First-principles data

r2SCAN+U gives K3Ce3PuO8 (space group R-3m) a formation energy from the elements of -3.1 eV/atom. DFT (r2SCAN) gives Y2Pd3AgGa4 (space group P-4m2) a volume per atom of 19 Å³ per atom.